Simulation summary

r2SCAN+U run on FeCsO2 (Pnma) finished: heat of formation = -1.78 eV/atom
r²SCAN run on Bi2O3 (Pnma), no spin finished: heat of formation = -1.25 eV/atom; vs experiment: Bi2O3 (P21/c): formation enthalpy = -573.9 kJ/mol
r2SCAN+U run on OsCrNi2O6 (R-3) finished: heat of formation = -1.45 eV/atom
r²SCAN run on HfLaO (P-3) finished: heat of formation = -1.95 eV/atom
r²SCAN run on AlIn2N2 (P1) finished: heat of formation = -0.64 eV/atom
SCAN run on potassium amide (P2_1/m) finished: heat of formation = -0.43 eV/atom; vs experiment: formation enthalpy = -128.9 kJ/mol (single crystal, 298 K)
r²SCAN run on Na2MnCr2Se6 (C2/m) finished: heat of formation = -0.98 eV/atom
r2SCAN+rVV10 run on NaCl-type tin arsenide, without spin polarization finished: heat of formation = -0.09 eV/atom
r²SCAN run on La3Ca2Ge5 (C222_1) finished: heat of formation = -0.87 eV/atom
r²SCAN run on InNi3Co2 (R3m) finished: heat of formation = 0.13 eV/atom
r²SCAN run on Fe3B2 (P4/mbm) finished: heat of formation = -0.25 eV/atom
optB86b-vdW run on Pb2Ba5Te4 (R-3m) finished: heat of formation = -1.48 eV/atom
r2SCAN+U run on FeTiB2O6 (P2/c) finished: heat of formation = -2.61 eV/atom
r²SCAN run on GaAuPd2O5 (Pm) finished: heat of formation = -0.83 eV/atom
r²SCAN run on FeMnCrC (Pna2_1) finished: heat of formation = 0.09 eV/atom
r2SCAN+rVV10 run on Cu5SeS4 (C2/m) finished: heat of formation = -0.27 eV/atom
r²SCAN run on Mn2CuAl (P4/mmm) finished: heat of formation = -0.14 eV/atom
r²SCAN run on Pd3B2 (P21/c) finished: heat of formation = -0.20 eV/atom
r²SCAN run on LaYO3 (R-3) finished: heat of formation = -3.72 eV/atom
r²SCAN run on Mn2Si (Fm-3m) finished: heat of formation = -0.13 eV/atom
r²SCAN run on AlGe3N5 (P6_3/m) finished: heat of formation = -0.41 eV/atom
r²SCAN run on hexagonal pentatitanium trisilicide finished: heat of formation = -0.80 eV/atom; vs experiment: formation enthalpy = -580 kJ/mol (298 K)
r2SCAN+rVV10 run on Bi2LaNa3Se6 (C2/m) finished: heat of formation = -1.24 eV/atom
r2SCAN+rVV10 run on vanadia (Pnma) finished: heat of formation = -2.48 eV/atom; vs experiment: V2O5 (orthorhombic, Pmmn): formation enthalpy = -1551 kJ/mol (298 K)